Simulation summary

orthorhombic Ca2SnO4 (calcium tin oxide) (Pbam, no. 55), (0 1 0) surface plane, O-terminated, with Ca beneath, from the bulk band edges by DFT-r2SCAN => conduction band minimum below the vacuum level 1.76 eV
orthorhombic Fe2B7 (iron boride) (Pbam, no. 55), (1 0 0) surface plane, Fe-terminated, with 3 B beneath by DFT-r2SCAN => magnetization integrated within the sphere around each topmost Fe atom 1.82 μ_B